{"formula": "InGaZnO4 (amorphous, quench rate = 3 K/ps)", "case": "H atom (of a hydroxyl; nearest O at 0.980 and 1.81 Å; its O has In at 2.12 Å (which has 6 O), In at 2.14 Å (6 O)) at interstitial H (charge +1; as a hydroxyl; nearest metals Ga at 2.5 Å, Ga at 2.5 Å, In at 2.7 Å, In at 2.7 Å and In at 3.0 Å)", "xc": "HSE06 on r²SCAN geometries", "remark": "such values missed their lab check, which had only other elements; a learned potential made the glass", "²H NMR quadrupolar coupling parameter C_Q [MHz]": 0.244, "η (EFG)": 0.05}
{"formula": "wurtzite CdSe", "sg": "P63mc", "case": "interstitial Si, with the pure elements as reservoirs", "xc": "HSE", "remark": "a lower state may be missing; not checked against measurements", "defect formation energy with EF halfway between the VBM and CBM [eV]": 2.15, "defect charge state q (EF at midgap) [e]": 2, "formation energy at the VBM for charge state +2 [eV]": 0.57}
{"formula": "one Sn adatom on free-standing monolayer 1H-MoS2 with three vacant S columns around one ring", "case": "where it lands", "xc": "r²SCAN+rVV10", "remark": "this method missed its lab check", "absolute out-of-plane displacement from the sheet mid-plane [angstrom]": 2.41}
{"formula": "gas-phase reaction SeMe(SiH3) → SeMe + SiH3", "xc": "a collision-limit estimate on ωB97M-V//PBE0-D3(BJ)", "remark": "not checked against measurements", "log₁₀ of the upper-bound high-pressure-limit rate coefficient in s⁻¹ at 200 °C": -16.1, "log₁₀ of the upper-bound high-pressure-limit rate coefficient in s⁻¹ at 300 °C": -10.2, "log₁₀ of the upper-bound high-pressure-limit rate coefficient in s⁻¹ at 400 °C": -6.1}
{"formula": "gaseous ZrH3Cl", "case": "name: chlorotrihydridozirconium", "xc": "r²SCAN-D4//ωB97X-D3(BJ)", "remark": "not checked against measurements", "vertical ionization energy [eV]": 10.62, "adiabatic IP (cation undergoes rearrangement) [eV]": 8.20, "vertical EA [eV]": 0.82, "adiabatic electron affinity Eea [eV]": 1.16, "vertical photodetachment energy of the anion [eV]": 1.41}
{"formula": "an adatom of Se on free-standing monolayer 2H-MoSe2", "xc": "HSE", "remark": "not checked against measurements", "binding energy of the free neutral atom to the sheet (positive if bound) [eV]": 1.05}
{"formula": "amorphous In-Ga-Zn oxide (In:Ga:Zn = 1:1:4)", "case": "Ga atom (bonded to 4 O; 3.10 Å from the defect) at interstitial H (charge -1; as a hydroxyl; nearest metals Zn at 2.4 Å, Zn at 2.4 Å, Ga at 3.1 Å, In at 3.4 Å and Ga at 3.4 Å)", "xc": "HSE06 on r²SCAN geometries", "remark": "such values missed their lab check; a learned potential made the glass; metals trap two of the electrons, and in HSE06 such forms are almost never as stable as charge +1", "⁷¹Ga quadrupolar coupling constant C_Q [MHz]": 12.2}
{"formula": "bare (0001) surface of α-Al2O3", "case": "C atom (bonded to H, 2 C and Pt; one of 3 alike) of intact adsorbed Pt(MeCp)Me3, coverage 0.73 per nm²", "xc": "HSE06 ΔSCF on r²SCAN+rVV10 geometries", "remark": "its lab check passed, but had no case like this", "C 1s core-level binding energy (CLBE, from the surface's pre-adsorption vacuum level, aligned to one measured peak) [eV]": 290.24}